DFT results

Compound; Space group; Case; Theory; Remark; Result; expt.
gallium(II) sulfide; -; Br incorporated on the S sublattice (Br_S) in a sheet, 1 out of 18; HSE06 hybrid DFT; -; "calculated largest energy gap near the Fermi level 2.269 eV; calculated HOMO-LUMO gap 0.324 eV; largest on-site spin moment 0.120 Bohr magnetons"; -
orthorhombic In2AlSb2As; No. 44; -; DFT (PBEsol); -; "unit-cell edge length a 4.406 angstrom; unit cell dimension b 13.29 angstrom; c 6.223 angstrom; ρ_calc 5.242 g cm⁻³; mean NN distance 2.615 angstrom; minimum interatomic distance 2.540 angstrom"; -
hexagonal iron selenide; -; (10-10) facet, film thickness 13.3 Å; CHGNet 0.3.0 (machine-learned potential); -; surface energy 0.3 J m-2; -
cubic indium nitride; -; neutral In vacancy (V_In), 32-site supercell, μ_In at the In-rich limit; PBE+D3(BJ); doubtful: it includes the strain energy of another functional's geometry; formation energy 6.4 eV; -
CsCl-type RbI; Pm-3m; (110) surface, 9.2 Å film; HSE06 hybrid DFT; -; electron affinity 1.5 eV; RbI (Fm-3m): electron affinity 1.2 eV
A15 Nb3Pb; No. 223; Ag incorporated on the Pb sublattice (Ag_Pb), 1 out of 8; DFT (PBE); -; "unit-cell edge length a 5.351 angstrom; average distance from the dopant site to its 12 nearest neighbors 2.954 angstrom; volumetric strain based on volume per atom -0.873 %"; -
MnP-type palladium monogermanide; -; (001) facet, film thickness 6.2 Å; DFT (PBEsol); -; "mean NN distance 2.475 angstrom; slab thickness between the outermost nuclei 5.098 angstrom; minimum interatomic distance 2.466 angstrom"; -
Ni; -; (0001) film, about 8 Å thick, with Pd for the outermost Ni; DFT-LDA; -; magnetization M 0.4 μ_B/atom; -